Computed values

Crystal & Symmetry & System & Theory & Remark & Result \\
\hline
Ti3SiC2 & P63/mmc & Bi dopant on a C site (Bi_C) & RPBE on r²SCAN geometries & not checked against measurements & Bi impurity formation energy, referenced to bulk Bi and diamond 8.26 eV \\
AuAl2 & Fm-3m & K on Al's site & r²SCAN & not checked against measurements; may not be converged with the cell's size & heat of solution of potassium (references: bulk K and bulk Al) 3.32 eV \\
RhAl & Pm-3m & Ni dopant on a Rh site (Ni_Rh) & RPBE on r²SCAN geometries & not checked against measurements & heat of solution of nickel (references: bulk Ni and bulk Rh) 1.16 eV \\
NiSi & Pnma & Rh at an interstitial site (Rh_i) & RPBE on r²SCAN geometries & not checked against measurements; it pushes an atom of Ni off its site & heat of solution of Rh from bulk rhodium 0.03 eV \\
IrSi & Pnma & vanadium dopant on a Si site, rich limits set by the pure elements or spontaneous vacancies, ignoring other compounds & PBEsol on r²SCAN geometries & not checked against measurements & dissolution energy of V from bulk V (Ir-rich) 0.16 eV; dissolution energy of V from bulk V (Si-rich) 1.61 eV \\
Os & P63/mmc & vanadium at a substitutional site & PBEsol on r²SCAN geometries & not checked against measurements & heat of solution of V from bulk vanadium -0.81 eV \\
TiSi & Pnma & Rh at an interstitial site (Rh_i) & r²SCAN & not checked against measurements & heat of solution of Rh from bulk rhodium 2.60 eV \\
TiAlN2 & I41/amd & Br bound to the Al vacancy, Br next to 6 N and 3 Ti and 1 Al, one Ti atom moved from its own site to a site of Al, including the vacancy's formation, Br taken from HBr with release of H2, removed Al referred to the pure element & PBEsol on rescaled r²SCAN geometries & not checked against measurements & solution energy without ZPE correction 8.96 eV; impurity solution energy after r2SCAN zero-point correction 8.98 eV \\
RhSi & Pnma & Mn dopant on a Rh site (Mn_Rh) & r²SCAN & not checked against measurements & heat of solution of manganese (references: bulk Mn and bulk Rh) 1.14 eV \\
Hf & P63/mmc & one boron atom captured by a single vacancy, B next to 6 Hf, including the vacancy's formation, B taken from α-rhombohedral B & PBEsol on rescaled r²SCAN geometries & not checked against measurements; a site further from the vacancy may bind it more & solution energy without ZPE correction 2.01 eV \\
V2N & P-31m & interstitial Be & r²SCAN & not checked against measurements & heat of solution of Be from bulk beryllium 2.68 eV \\
RuSi & Pm-3m & Pd dopant on a Ru site (Pd_Ru) & r²SCAN & not checked against measurements; may not be converged with the cell's size & heat of solution of palladium (references: bulk Pd and bulk Ru) 1.75 eV \\
TaN & P-6m2 & Sb dopant on a Ta site (Sb_Ta) & RPBE on r²SCAN geometries & not checked against measurements & heat of solution of antimony (references: bulk Sb and bulk Ta) 5.52 eV \\
CoSi2 & Fm-3m & Ir dopant on a Co site (Ir_Co) & r²SCAN & not checked against measurements & heat of solution of iridium (references: bulk Ir and bulk Co) -0.16 eV \\
TiSi2 & Cmcm & Sb dopant on a Si site (Sb_Si), the lowest of the inequivalent sites & r²SCAN & not checked against measurements & heat of solution of antimony (references: bulk Sb and bulk Si) 1.65 eV \\
MoC & P-6m2 & Ir dopant on a Mo site (Ir_Mo) & r²SCAN & not checked against measurements & heat of solution of iridium (references: bulk Ir and bulk Mo) 1.54 eV \\
amorphous phase of Na2Si2O5 & - & one He atom, at one cell's lowest site, centred 2.87 Å from the nearest atom of the undisturbed glass, closest contact He to Na 2.87 Å & r²SCAN+rVV10 & not checked against measurements; a learned potential made the glass & solution energy (relative to the free gas, negative if bound) -0.03 eV; vibrational zero-point contribution to the solution energy E_sol 0.02 eV \\
ScAl & Pm-3m & Ni dopant on a Sc site (Ni_Sc) & RPBE on r²SCAN geometries & not checked against measurements; may not be converged with the cell's size & heat of solution of nickel (references: bulk Ni and bulk Sc) 0.19 eV \\
an extra Au atom in amorphous Ti37Al27C36 & - & relaxed from the largest voids, mean over sites & PBEsol on r²SCAN geometries & not checked against measurements; a learned potential made the glass; an estimate, as the glass settled further at some sites & incorporation energy with respect to bulk Au -0.44 eV \\
ZrN & Fm-3m & Ga dopant on a Zr site (Ga_Zr) & RPBE on r²SCAN geometries & not checked against measurements & heat of solution of gallium (references: bulk Ga and bulk Zr) 4.36 eV \\
NbSi2 & P6222 & In on Nb's site, rich limits set by the pure elements or spontaneous vacancies, ignoring other compounds & PBEsol on r²SCAN geometries & not checked against measurements & dissolution energy of In from bulk In (Nb-rich) 4.57 eV; dissolution energy of In from bulk In (Si-rich) 2.60 eV \\
Pb_i in amorphous Si3N4 & - & charge 0, mean over cells' lowest sites & r²SCAN+rVV10 on r²SCAN geometries & not checked against measurements; a learned potential made the glass; the guest binds to a flaw of the glass in some cells & incorporation energy with respect to bulk Pb 1.21 eV; insertion energy relative to an isolated Pb atom -1.89 eV \\
TiC & Fm-3m & N trapped at a vacancy of Ti, N next to 5 Ti, host C displaced off the lattice sites, including the vacancy's formation, N taken from N2 gas, removed Ti referred to the pure element & r²SCAN & not checked against measurements & solution energy without ZPE correction 4.21 eV; zero-point-corrected energy of solution ΔE_sol 4.23 eV \\
W2C & P-31m & Fe on C's site, the lowest of the inequivalent sites, rich limits set by the pure elements or spontaneous vacancies, ignoring other compounds & PBEsol on r²SCAN geometries & not checked against measurements & dissolution energy of Fe from bulk Fe (W-rich) 3.30 eV; dissolution energy of Fe from bulk Fe (C-rich) 3.51 eV \\